intermetallic MnPd<sub>2</sub>Ni<sub>6</sub> (C2/m, No. 12)
functional: GGA-PBEsol
N(E) within ~0.2 eV of E<sub>F</sub>: 1.309 states/eV per atom
DOS spin polarization near E<sub>F</sub>: -59.61 %
largest on-site spin moment: 3.272 Bohr magnetons

CaCu4In (F-43m), +2% biaxial strain in the (110) plane
functional: WC
N(E) within ~0.2 eV of E<sub>F</sub>: 0.463 states/eV per atom